| Formula | Functional | Remark | Result |
|---|---|---|---|
| Pt grain-boundary diffusion in the (101̄1)[12̄10] symmetric tilt GB of HCP Ru | DFT (PBEsol) | the same calculation in r2SCAN missed its lab check | total activation energy for diffusion along [12̄10] 3.99 eV; total activation energy for diffusion along [101̄2̄] 4.62 eV; activation energy in the easiest direction minus the bulk value -1.35 eV; effective boundary activation energy with segregation, Qgb + E_seg, minus the bulk activation energy (lowest-Q direction) -1.41 eV |
| F diffusion along the Σ17 (530)[001] symmetric tilt grain boundary in bcc Mo | RPBE | the same calculation in r2SCAN missed its lab check | total activation energy for diffusion along [001] 0.75 eV; total activation energy for diffusion along [35̄0] 1.46 eV; activation energy in the easiest direction minus the bulk value 0.04 eV; effective boundary activation energy with segregation, Qgb + E_seg, minus the bulk activation energy (lowest-Q direction) -2.11 eV |